DFT results

Q: What does r2SCAN+U give for Ba$_{5}$Fe$_{5}$In$_{2}$(SO$_{4}$)$_{12}$ (#2)?
A: The B$_{0}$ is 40 GPa.

Q: What does BEEF-vdW, on RPBE's structures give for the (001) facet of Nb$_{7}$Pd$_{4}$Pt$_{12}$Au$_{4}$ (#8) (slab: large)?
A: The energy of adsorption E$_{ad}$ of hydrogen at the BEEF-vdW level is -0.04 eV, the BEEF-vdW adsorption energy of OH is 0.83 eV and the ΔE_H* − ΔE_OH* (BEEF-vdW) is -0.87 eV.